Calculated properties

We ran DFT-LDA on substitutional Pb on the Ga site (Pb_Ga) in gallium phosphide GaP (P3m1, #156) (site fraction 1/18) (remark: doubtful: it includes the strain energy of another functional's geometry) and found that its energy of substitution is 2.21 eV.